Compound & Space group & measured & Method & Result \\
\hline
HgBr$_2$ & P$\bar{3}$m1, no. 164 & - & r2SCAN+D4 & smallest energy separation to the next band among states near the valence band maximum 0.00 eV; smallest principal effective mass of holes 0.98 m0; hole effective mass in the heaviest direction 2.79 m0; energy separation to the next band at the valence band maximum 0.00 eV; average in-plane electron effective mass 0.29 m0 \\
Pt2Ge3 & Pnma & - & r²SCAN & ΔH$_f$ -0.41 eV per atom \\
Hf3Hg2B4 & P-3m1 & - & LDA & mass per unit volume 13.87 g/cm3; density of states at the Fermi level 0.17 per eV per atom \\
Sr$_3$Ga$_2$N$_4$ & Pnna, no. 52 & density = 5.204 g/cm³ (orthorhombic, X-ray density) & r²SCAN & mass per unit volume 5.24 g/cm3; formation energy ΔE$_{cp}$ relative to the most competing phases -9 meV per atom; cohesive energy E$_c$ 4.15 eV per atom \\